{"compound": "PbHgTe2", "space_group": "P3m1, no. 156", "method": "r2SCAN+D3(BJ)", "a-axis lattice constant [Å]": 4.582, "c lattice constant [Å]": 16.86, "mass density [g/cc]": 7.184, "avg. NN distance r_NN [Å]": 2.893, "average interlayer spacing [Å]": 8.427}
{"compound": "YHg(110)", "space_group": "Pm-3m, no. 221", "system": "7.8 Å thin film", "method": "optB88-vdW", "electron work function [eV]": 3.90}
{"compound": "ScAlN2", "space_group": "Pmm2", "method": "PBEsol", "mass density [g/cc]": 4.213, "avg. NN distance r_NN [Å]": 2.088, "a-axis lattice constant [Å]": 3.008, "lattice constant b [Å]": 4.356, "c lattice constant [Å]": 9.020, "mean interatomic distance between aluminum and its 6 nearest neighbouring atoms [Å]": 2.108}
{"compound": "W2S3Se", "space_group": "P3m1, no. 156", "system": "substitutional Fe on the W site (Fe_W) (next to 6 S), (0001)-oriented, in-plane biaxial strain of +1%, 1 of 8 sites doped", "method": "r2SCAN+rVV10", "remark": "doubtful: the moment doesn't fit the electron count, so bands are partly filled on this k-mesh", "net μ_spin per cell [μ_B]": 2.124, "maximum site-projected spin moment [μ_B]": 2.609}